Simulation summary

| compound | symmetry | system | method | remark | result |
|---|---|---|---|---|---|
| anatase TiO$_2$ | - | chromium substitutional on titanium (Cr$_\text{Ti}$), net spin moment: 1 μB for charge +1, 2 μB for charge 0 | HISS | the host also self-traps holes; such barriers missed their lab check, and real ones can be far lower | classical capture barrier from the configuration-coordinate curves (hole capture at charge 0) 0.00 eV; Marcus capture barrier (hole capture at charge 0) 0.00 eV |
| c-Si | - | zinc–zinc defect pair (Zn$_\text{Si}$–Zn$_\text{Si}$), net spin moment: 1 μB for charge -1, 0 μB for charge -2 | r²SCAN | depends on the cell's size; from an extrapolated curve; such barriers missed their lab check, and real ones can be far lower | classical capture barrier from the configuration-coordinate curves (electron capture at charge -1) 0.52 eV |
| C | Fd-3m | B on C's site next to interstitial H, net spin 0 μB at charge 0 and 1 μB at charge -1 | DD-r²SCAN | the pair isn't bound at some charges; one vibration describes it poorly; such barriers missed their lab check, and real ones can be far lower | classical capture barrier from the configuration-coordinate curves (electron capture at charge 0) 1.70 eV |
| bixbyite In2O3 | Ia-3 | Cd on In's site, on the In site with 6 O neighbours at a mean 2.19 Å, net spin 1 μB at charge 0 and 0 μB at charge -1 | HISS | the host also self-traps holes; from an extrapolated curve; such barriers missed their lab check, and real ones can be far lower | classical capture barrier from the configuration-coordinate curves (hole capture at charge -1) 0.07 eV |
| alpha-quartz SiO2 | P3221 | interstitial F, net spin 0 μB at charge +1 and 1 μB at charge 0, in a metastable form at charge +1 | HISS | the same atoms are lower as another defect; one vibration describes it poorly; such barriers missed their lab check, and real ones can be far lower | classical capture barrier from the configuration-coordinate curves (hole capture at charge 0) 0.78 eV |
| monoclinic HfO$_2$ | P2$_1$/c | titanium–nitrogen defect pair (Ti$_\text{Hf}$–N$_\text{i}$), total magnetic moment 0 μB for q = +3 and 1 μB for q = +2, metastable configuration at q = +2 | DD-r²SCAN | it has rearranged away from the named sites; the host also self-traps holes; such barriers missed their lab check, and real ones can be far lower | classical capture barrier from the configuration-coordinate curves (hole capture at charge +2) 1.59 eV; Marcus capture barrier (hole capture at charge +2) 1.31 eV |
| wurtzite GaN | P6$_3$mc | magnesium–zinc defect pair (Mg$_\text{Ga}$–Zn$_\text{Ga}$), net spin moment: 2 μB for charge 0, 1 μB for charge -1 | HSE06 | depends on the cell's size; from an extrapolated curve; such barriers missed their lab check, and real ones can be far lower | classical capture barrier from the configuration-coordinate curves (hole capture at charge -1) 0.00 eV |
| wurtzite BeO | - | oxygen-site vacancy (V$_\text{O}$), total magnetic moment 1 μB for q = -3 and 0 μB for q = -4, metastable configuration at q = -3 | r²SCAN | one charge is never the lowest (negative U); the same atoms are lower as another defect; an unsure charge correction; the carrier changes its orbital on the way; one vibration describes it poorly; such barriers missed their lab check, and real ones can be far lower | classical capture barrier from the configuration-coordinate curves (electron capture at charge -3) 0.24 eV; Marcus capture barrier (electron capture at charge -3) 0.18 eV |